Mo3CuS4 (P-1, no. 2) | r²SCAN | crystallographic density Dx: 5.82 g/cm^3 | energy relative to the most stable decomposition products: 24 meV/atom | atomisation energy per atom: 4.78 eV per atom | DOS at the Fermi level: 0.61 per eV per atom [expt.: Mo3CuS4 (rhombohedral Chevrel phase, R-3): density 5.82 g/cm³]